DFT results

DFT (PBEsol) run on ZnBe2Se3 (Cc, no. 9), +3.6% equibiaxial strain in (001), other strain components zero finished: calculated band gap = 2.42 eV
r2SCAN meta-GGA run on Hg5ZnSe2Te4 (P3m1) finished: lattice constant a = 4.503 Å, lattice constant c = 22.08 Å, density = 7.437 g/cm³, mean distance to the nearest neighbour = 2.712 Å
HSE06 hybrid DFT run on IrRu2V3 (C2/m, no. 12), in the unit cell of V3Co2Ir finished: calculated band gap = 0.00 eV
DFT (PBEsol) run on Heusler Co2TiGe finished: density of states within about 0.2 eV of the Fermi level = 0.419 states/eV per atom, mean Fermi velocity = 2.534 10⁵ m/s, spin polarisation near the Fermi level = 22.93 %, largest spin moment on one atom = 1.010 μB
r2SCAN+D3(BJ) run on ZrHf2Se3Te3 (P31m, no. 157) finished: density = 7.009 g/cm³, mean distance to the nearest neighbour = 2.740 Å, lattice constant a = 6.704 Å, lattice constant c = 6.501 Å, mean distance from Zr to its 6 nearest neighbours = 2.797 Å, mean distance from Hf to its 6 nearest neighbours = 2.774 Å
SG4 run on Cu2InYO4 (R-3m, no. 166), 1/1 SL (remark: doubtful) finished: hole mass (harmonic mean over directions) = 4.152 m_e
HISS run on InNa2CsCl6 (R3, no. 146) (remark: doubtful) finished: hole mass (harmonic mean over directions) = 2.707 m_e
DFT (PBEsol) run on Al4PAsSb2 (I-4, no. 82) finished: hole mass (harmonic mean over directions) = 0.262 m_e, shear modulus (Hill average) = 34.90 GPa, Young's modulus (Hill average) = 88.86 GPa, elastic constant C11 = 97.42 GPa, elastic constant C12 = 48.94 GPa
r2SCAN meta-GGA run on Zn3Mg2Se4Te (R3m, no. 160) finished: lowest optical phonon at the zone centre (negative if imaginary) = 29.21 cm⁻¹, mean lattice thermal conductivity at 300 K = 7.784 W/(m K), lattice thermal conductivity across the c axis at 300 K = 9.161 W/(m K), mean lattice thermal conductivity at 300 K with a single isotope of each element = 8.167 W/(m K)
r2SCAN meta-GGA run on GaB3P4 (Cm, no. 8) finished: mean electron mass = 0.32 electron masses
r2SCAN meta-GGA run on Na2RbTeH (P4/mmm, no. 123) finished: mean electron mass = 0.43 electron masses
HSE12s run on PbZr2Y2Sb (Imma, no. 74) finished: density of states within about 0.4 eV of the Fermi level = 0.628 states/eV per atom
HSE06+D3(BJ) run on Bi3SbTe4I4 (P3m1, no. 156) finished: volume = 35.2 Å³ per atom
r2SCAN+rVV10 run on W2TiMoSe8 (Pmm2), +2.25% shear strain between [010] and [100] finished: mean distance to the nearest neighbour = 2.529 Å, shortest distance from Ti to its first shell of neighbours = 2.518 Å, longest distance from Ti to its first shell of neighbours = 2.609 Å
MACE-MPA-0 (machine-learned potential) run on WNb5C3 (P3m1, no. 156) finished: elastic constant C44 = 64.30 GPa, Poisson's ratio (Hill average) = 0.343, longitudinal speed of sound in a polycrystal = 6.193 km/s, transverse speed of sound in a polycrystal = 3.029 km/s, elastic Debye temperature = 422.5 K
r2SCAN meta-GGA run on Zr4SiGe3Te2Se2 (Fmm2, no. 42) finished: volume = 21.3 Å³ per atom
r2SCAN meta-GGA run on Nb2CrMn (Fm-3m), +1% uniaxial strain along [001] finished: density of states within about 0.2 eV of the Fermi level = 0.825 states/eV per atom, mean Fermi velocity = 3.964 10⁵ m/s, energy relative to the unstrained cell = 1.520 meV/atom, uniaxial stress, positive in tension = 3.375 GPa
DD-PBE0 run on ordered Mg0.5Hg0.5S (Pmc21, no. 26) finished: calculated smallest direct gap = 2.313 eV
DFT-LDA run on TlMgRbF4 (I4mm, no. 107), +2.4% (001) biaxial strain finished: volume = 15.5 Å³ per atom
r2SCAN meta-GGA run on AgCdInSe3 (Cm) (remark: without LO-TO splitting) finished: top optical phonon = 221 cm⁻¹
Tersoff (force field) run on Ge2Si (P3m1), -2.25% biaxial strain in the (0001) plane finished: volume = 21.0 Å³ per atom
r2SCAN0+SOC run on CdNa2SiSeTe3 (Cm, no. 8) finished: calculated band gap = 2.16 eV
MACE-MPA-0 (machine-learned potential) run on Cu4SSeTe2 (P3m1, no. 156), +2% (10-10) biaxial strain finished: volume = 22.7 Å³ per atom
vdW-DF3-opt2 run on Ni3Zr5 (P4/mmm, no. 123), in the unit cell of Ti5Ni3 finished: density of states within about 0.2 eV of the Fermi level = 0.835 states/eV per atom